{"formula": "Co occupying Ti sites at the (113) twin plane in C54 TiSi2", "case": "2.79 solute atoms per nm², with a the shortest axis and c the longest", "xc": "LAK + Landauer transport", "remark": "the same calculation in r2SCAN missed its lab check on pure metals' clean boundaries; the solute changed the boundary's structure; may not be converged", "solute-induced increase in specific grain boundary resistance [fΩ m²]": 0.23, "area-specific resistance [fΩ m²]": 1.89, "R̄ [%]": 53.4, "Landauer–Büttiker conductance per unit area [×10¹⁵ S/m²]": 0.2817}
{"formula": "H2(ads) on Al3Ta(110) with Al termination and a precoverage of 17.2 Al/nm²", "case": "in-plane cell area 1.4 nm²", "xc": "rev-vdW-DF2", "remark": "this method missed its lab check on clean surfaces; a stray imaginary mode, so a lower structure may lie near", "adsorption energy E_ads (negative = bound) [eV]": -0.05, "weakening of adsorption relative to the clean surface (positive if weaker) [eV]": 0.01}
{"formula": "hydroxyl-terminated hexagonal La2O3(0001) with a surface OH density of 10.0 nm⁻²", "case": "C atom (in C4H10AlO; bonded to 3 H and C; one of 2 alike) of the adsorbed product of the step O-H* + AlMe2(OiPr) → O-AlMe(OiPr)* + CH4, adsorbed at a surface density of 0.83 × 10¹⁴ per cm²", "xc": "PBEsol ΔSCF on r2SCAN+rVV10 geometries", "remark": "not checked against measurements; one of several forms of this termination; the surface is metastable, as it has a lower form; the product may have lower forms; a little less sure, as it converged slowly", "C 1s CLS (zero at C attached to 3 H and C in gas-phase Me2AlOiPr) [eV]": -1.37}
{"formula": "SiO2(101) (α-cristobalite, 4.9 single silanols/nm²)", "case": "reaction O-AlCl(OH)* + H2O → O-Al(OH)2* + HCl (co-reactant's ligand exchange; following O-H* + AlCl3 → O-AlCl2* + HCl and then O-AlCl2* + H2O → O-AlCl(OH)* + HCl; the grafted Al is bonded to one O and one OH of the surface), in-plane supercell area of 1.63 nm²", "xc": "RPBE//r2SCAN+rVV10", "remark": "r2SCAN+rVV10 missed its lab check on barriers; a higher saddle may lie on the way", "barrier height ΔE‡ referenced to the adsorbed reactant state [eV]": 0.88, "relative energy of the TS (separated reactants = 0) [eV]": 0.40, "reverse energy barrier starting from an intermediate [eV]": 0.58, "overall energy barrier including desorption (largest rise from any state to a subsequent one) [eV]": 0.88}
{"formula": "In-Ga-Zn oxide (amorphous, 3:2:1 metal atomic ratio)", "case": "O atom (bonded to 2 In and 2 Zn; 2.65 Å from the defect) at an O vacancy (charge +2; the missing O was bonded to 3 In and 1 Zn; nearest metals In at 2.3 Å, In at 2.3 Å, Zn at 2.5 Å, In at 2.5 Å and Ga at 3.4 Å)", "xc": "LAK on r2SCAN geometries", "remark": "such values missed their lab check; a learned potential made the glass; includes a lasting rearrangement of the glass", "¹⁷O quadrupolar coupling constant C_Q [MHz]": -1.99}
{"formula": "chlorinated monoclinic HfO2(-111), with 9.2 Cl per nm²", "case": "ligand transfer Cl* + HBr → Br* + HCl, which hands Br to a top Hf atom (originally bonded to 4 O and 3 Cl), 1.31 nm² cell", "xc": "ωB97M-V//r2SCAN+rVV10", "remark": "r2SCAN+rVV10 missed its lab check on barriers; a lower path may exist; includes the strain of a crowded layer", "intrinsic barrier from the adsorbed state [eV]": 1.76, "transition-state energy vs. reactants at infinite separation [eV]": 1.52, "overall barrier including desorption (largest rise from any state to a later one) [eV]": 1.76}
{"formula": "SiH2(NEt2)2 adsorbed on hydroxylated β-Ga2O3(010), with 5.8 terminal OH and 5.8 bridging OH per nm²", "case": "coverage 0.49 per nm², reacted: split into SiC8H21N2 (on O) and H (on Ga), 1 Si-H bond opened", "xc": "RPBE-D3//r2SCAN+rVV10", "remark": "not checked against measurements; other products may be lower", "reactive chemisorption energy, gas-phase reference (negative = exothermic) [eV]": -1.22}
{"formula": "4H-SiC", "sg": "P6_3mc", "case": "Cd_{Si}, 4H polytype, charge 0, spin 1, on the hexagonal site of Si, about Cs symmetry, nucleus: Si with 4 C at 1.84 to 1.89 Å, 1.84 Å from the atom with the most spin, mean of 2 alike", "xc": "PBEsol on HSE06 geometries", "remark": "the isotropic part lacks core polarization", "²⁹Si a_iso [MHz]": 5.46, "²⁹Si dipolar hyperfine coupling T (A∥ = a_iso + 2T) [MHz]": -0.25}
{"formula": "indium phosphide (InP)", "sg": "F-43m", "case": "ordered substitutional alloy with S occupying 1/8 of the P sites, In8P7S (F-43m), uncharged cell, stretched in the [111] direction with all other strains free to relax", "xc": "r2SCAN meta-GGA", "remark": "not checked against measurements; earlier instabilities weren't tested", "ideal strength in tension (first peak of the true stress vs. strain curve) [GPa]": 9.61, "critical engineering strain ε_c at peak tensile stress [%]": 14.4, "change in ideal tensile strength relative to the pure host [%]": -23.7}
{"formula": "indium gallium oxide (amorphous, 1 In per 5 Ga)", "case": "In atom (with a share of the trapped electrons; neighbours O at 2.10, 2.12, 2.15 and 2.24 Å; nearest metal Ga at 2.62 Å; 5.06 Å from the defect) at interstitial H (charge -1; as a hydroxyl; nearest metals In at 2.5 Å, Ga at 2.6 Å, Ga at 2.6 Å, In at 3.0 Å and Ga at 3.2 Å)", "xc": "HSE06 ΔSCF on r2SCAN geometries", "remark": "not checked against measurements; a learned potential made the glass; metals trap two of the electrons, and in HSE06 such forms are almost never as stable as charge +1; without the cell's charged background, about 0.2 eV higher per unit of positive charge", "In 3d core-level shift (CLS) from the mean In binding energy in the pristine film [eV]": -0.67}
{"formula": "aluminum nitride (AlN)", "case": "Zn_{Al}–Si_{Al} complex, most stable configuration of each charge state", "xc": "DD-r2SCAN", "remark": "not checked against measurements", "minimum principal component of the elastic dipole tensor, charge state +1, Fermi level at the valence band maximum (positive for expansion) [eV]": -1.6, "elastic dipole tensor, middle principal component, q = +1, E_F at VBM, positive if the defect expands the lattice [eV]": -0.7, "P_1 in the +1 charge state for E_F = E_v (elastic dipole principal values ordered P_1 ≥ P_2 ≥ P_3, positive for dilatation of the crystal) [eV]": 4.3}
{"formula": "Rh solute at the Σ17 (530)[001] symmetrical tilt GB in bcc Mo", "case": "one impurity atom per 0.87 nm²", "xc": "GGA-PBEsol", "remark": "the same calculation in r2SCAN missed its lab check", "min E_seg vs. substitutional solute in bulk Mo (E_seg < 0: segregation favored) [eV]": -1.25}
{"formula": "zinc-blende SiGe", "sg": "F-43m", "case": "Se_{Si}, quasi-T_d defect in the ordered alloy, charge q = +1, spin state S = 1/2", "xc": "HSE06 hybrid DFT", "net unpaired spin on all germanium atoms combined [electrons]": 0.72, "net unpaired spin on all selenium atoms combined [electrons]": 0.03, "net unpaired spin on all silicon atoms combined [electrons]": 0.25}
{"formula": "(110) face of rutile TiO2 without adsorbates", "case": "ligand transfer O* + COCl2 → O-COCl* + Cl*, which hands Cl to a top Ti atom (originally bonded to 5 O), surface area of 1.15 nm² per cell", "xc": "ωB97M-V//r2SCAN+rVV10", "remark": "not checked against measurements; sensitive to the slab's thickness", "intrinsic barrier from the adsorbed state [eV]": 0.71, "transition-state energy vs. reactants at infinite separation [eV]": -0.21, "energy barrier for the back reaction [eV]": 2.21, "effective activation energy E_a,eff (largest uphill climb from any state to a later one) [eV]": 0.71}
{"formula": "indium zinc oxide (amorphous, 1 In per 1 Zn)", "case": "In atom (with a share of the trapped electrons; neighbours O at 2.10, 2.13 and 2.24 Å; nearest metal In at 3.11 Å; 2.22 Å from the defect) at interstitial H (charge -1; as a hydroxyl; nearest metals In at 2.2 Å, Zn at 2.3 Å, Zn at 2.3 Å, Zn at 2.5 Å and Zn at 2.8 Å)", "xc": "r2SCAN meta-GGA", "remark": "not checked against measurements; a learned potential made the glass; it may ionize in a larger cell; metals trap two of the electrons, and in HSE06 such forms are almost never as stable as charge +1; without the cell's charged background, about 0.2 eV higher per unit of positive charge; with the core hole its sign may differ", "ΔE_B(In 1s, initial state) with respect to the pristine-film In average [eV]": 0.26, "initial-state ΔBE(In 1s) vs. the same atom without the defect [eV]": 0.05}
{"formula": "Mg-doped wurtzite GaN with 18.8% cation substitution and compensating N vacancies on 6.25% of N sites", "case": "stress-free, single Ga39Mg9N45 special quasirandom structure, collective polarization reversal through the hexagonal-BN-like intermediate", "xc": "r2SCAN meta-GGA", "remark": "not checked against measurements; a structure wasn't relaxed in its final electronic state; a structure has almost no gap, so the k-mesh may be too coarse", "polarization switching barrier [meV per formula unit]": 329.2, "energy of the switched state referenced to the as-built state, dopants staying on the same sites [meV per formula unit]": 4.8}